Simulation summary

compound  symmetry  system  theory  remark  result
W2ScAuN4  R-3m, rhombohedral  -  r²SCAN  -  net moment 0.00 μB per atom
CuLuS2  P3m1, trigonal  -  r²SCAN  -  energy of formation -1.56 eV per atom
RhBi4  Fddd  (111) surface  r²SCAN  on the RhBi side of (111), next to Rh  barrier to splitting gaseous CH4 in r2SCAN 0.68 eV; barrier to splitting adsorbed CH4 in r2SCAN 0.87 eV; transition-state energy for splitting CH4 in r2SCAN 0.68 eV; energy of CH4's fragments side by side in r2SCAN 0.43 eV
CdCa9SiAs10  P-6, hexagonal  -  r2SCAN+rVV10  -  energy of formation -0.70 eV per atom